[HISS] β-silicon nitride [No. 176], Si self-interstitial (Siᵢ), net magnetization 0 μB (q = 0), 1 μB (q = -1) (remark: the spin is unsure; a lower electronic state was found; one vibration describes it poorly; from an extrapolated curve; such barriers missed their lab check, and real ones can be far lower): classical thermal barrier for electron capture from the 1D configuration-coordinate model, starting charge state 0 = 0.04 eV
[HISS] monoclinic hafnium oxide, substitutional Os impurity at the Hf site (Os_Hf), net magnetization 0 μB (q = -2), 1 μB (q = -3) (remark: a lower electronic state was found; one charge is never the lowest (negative U); one vibration describes it poorly; the carrier changes its orbital on the way; such barriers missed their lab check, and real ones can be far lower): classical thermal barrier for electron capture from the 1D configuration-coordinate model, starting charge state -2 = 1.61 eV
[HSE] sapphire (alumina), substitutional Rh impurity at the Al site (Rh_Al), net magnetization 1 μB (q = -3), 0 μB (q = -4) (remark: one charge is never the lowest (negative U); an unsure charge correction; such barriers missed their lab check, and real ones can be far lower): classical thermal barrier for electron capture from the 1D configuration-coordinate model, starting charge state -3 = 0.18 eV, non-radiative electron-capture barrier by Marcus theory, starting from charge state -3 = 0.14 eV
[DD-r²SCAN] boron nitride [No. 216], substitutional O impurity at the N site (O_N), net magnetization 1 μB (q = 0), 0 μB (q = -1) (remark: one charge is never the lowest (negative U); such barriers missed their lab check, and real ones can be far lower): classical thermal barrier for electron capture from the 1D configuration-coordinate model, starting charge state 0 = 0.15 eV, non-radiative electron-capture barrier by Marcus theory, starting from charge state 0 = 0.10 eV